We ran DFT (PBEsol) on the (0001) face of low quartz (SiO2) (thickness t = 9.1 Å) and found that its surface energy σ is 2.38 J/m2. Experimentally, SiO2 (quartz, P3121) has a mean surface energy of 0.78 J/m² (powder).
When the (010) surface of PbSn2O3 [P21/m] (7.9 Å film) is calculated with DFT (PBEsol), the surface energy σ is 0.46 J/m2.
We ran DFT (PBEsol) on the HfSe (11-20) surface [#187] (thickness t = 7.0 Å) and found that its surface energy σ is 1.67 J/m2.
When the Ge3C (11-20) surface [#156] (thickness t = 8.9 Å) is calculated with vdW-DF-cx (remark: doubtful: it includes the strain energy of another functional's geometry), the surface energy σ is 0.55 J/m2.